DFT results

Q: What does r2SCAN give for Pt4Zr3 (space group R-3)?
A: The lattice constant a is 12.61 Å and the c lattice constant is 5.552 Å.

Task: estimate the r2SCAN result for MgSeTeZn (space group R3m).
Answer: lattice constant a 4.279 Å and c lattice constant 20.91 Å